Ti<sub>3</sub>Cr<sub>2</sub>C<sub>2</sub>N<sub>3</sub> [I4mm] was studied in PET-OMat-S (machine-learned potential), where its bulk modulus equals 221 GPa. Ni<sub>2</sub>Cu<sub>2</sub>Zn [R-3m] was studied in PET-OMat-S (machine-learned potential), where its formation energy per atom equals 0.0 eV atom⁻¹. Within PET-OMat-S (machine-learned potential), W<sub>3</sub>MoCu<sub>2</sub>Ga<sub>10</sub> [P4/mmm] is found to have a volume per atom of 15 Å^3/atom. Cs<sub>4</sub>Au<sub>2</sub>AsP [Amm2] (under uniaxial strain of -2.4% in the [100] direction) was studied in DFT-HSE06 (remark: doubtful), where its effective mass of electrons equals 0.41 m_0. Sr<sub>2</sub>Pd<sub>4</sub>ZnPb<sub>3</sub> [P-4m2] was studied in DFT-PBEsol, where its lowest optical-branch frequency at the BZ center (negative for an imaginary mode) equals -32.61 1/cm. Within SCAN, PbGe<sub>3</sub> [P-4m2] (remark: doubtful: it includes the strain energy of another functional's geometry) is found to have a formation energy per atom of 0.1 eV atom⁻¹. Sc<sub>4</sub>Ag<sub>2</sub>HgAl [R-3m] was studied in PET-OMat-S (machine-learned potential), where its isotropic shear modulus μ (Hill approximation) equals 31.63 GPa, its modulus of elasticity (Hill average) equals 83.54 GPa, its C11 equals 133.6 GPa, its C12 equals 55.34 GPa, its C13 equals 44.16 GPa and its C33 equals 144.3 GPa. Rh2MnIn [P4/mmm] was studied in DFT-r2SCAN, where its C12 equals 129.5 GPa, its C13 equals 135.6 GPa, its C33 equals 258.9 GPa, its C44 equals 103.8 GPa, its max. atomic spin moment m<sub>s</sub> equals 3.980 μB and its Poisson's ratio (Hill) equals 0.292.